Simulation summary

r²SCAN predicts that In4AlN5 [Cm] has a direction-averaged hole mass m_h (harmonic mean) of 0.172 m0. r²SCAN predicts that Li2O [Pnma] (under 4 GPa pressure) has a direction-averaged hole mass m_h (harmonic mean) of 1.540 m0. GLLB-SC predicts that Si2CN4 [Aea2] (under biaxial strain of -4.5% in the (010) plane) (remark: doubtful) has a direction-averaged hole mass m_h (harmonic mean) of 1.991 m0. LDA gives Li3SbS3 [R-3] (+1% biaxial strain in the (0001) plane) a direction-averaged hole mass m_h (harmonic mean) of 0.914 m0. LDA predicts that Al3P2As [P3m1] has a direction-averaged hole mass m_h (harmonic mean) of 0.310 m0, a modulus of rigidity (Hill average) of 45.14 GPa, an E_VRH of 115.1 GPa, a single-crystal elastic constant C11 of 154.3 GPa and a single-crystal elastic constant C12 of 55.48 GPa. r²SCAN+D3(BJ) gives N [Immm] (at 6 GPa) (remark: doubtful) a direction-averaged hole mass m_h (harmonic mean) of 2.979 m0. r²SCAN gives MgBeZn2S4 [I-42m] a direction-averaged hole mass m_h (harmonic mean) of 0.500 m0. r²SCAN+D3(BJ) gives CF2O3S2 [P3121] a direction-averaged hole mass m_h (harmonic mean) of 3.712 m0. r²SCAN+rVV10 predicts that ZrTiSnS6 [P3m1] has a direction-averaged hole mass m_h (harmonic mean) of 0.913 m0. r²SCAN predicts that Ga6AsP5 [C222] has a direction-averaged hole mass m_h (harmonic mean) of 0.211 m0. GGA-PBEsol predicts that Na3SiTe3 [C2/m] has a direction-averaged hole mass m_h (harmonic mean) of 0.805 m0. GGA-PBEsol predicts that NaGaCl3Br [Cm] (ε = -3.6% along [010], all other strain components zero) (remark: doubtful) has a direction-averaged hole mass m_h (harmonic mean) of 1.815 m0. r²SCAN predicts that Ga2STe2 [Imm2] (under biaxial strain of -1.5% in the (100) plane) (remark: doubtful: two programs disagree under PBEsol) has a direction-averaged hole mass m_h (harmonic mean) of 0.323 m0. EV93 gives Ba2ZnMoO6 [Fm-3m] (remark: doubtful) a direction-averaged hole mass m_h (harmonic mean) of 0.897 m0. HSE06 gives KAg2PCl6 [R3] (remark: doubtful) a direction-averaged hole mass m_h (harmonic mean) of 2.085 m0. r²SCAN predicts that KLiWO4 [I-4] (remark: doubtful) has a direction-averaged hole mass m_h (harmonic mean) of 5.526 m0.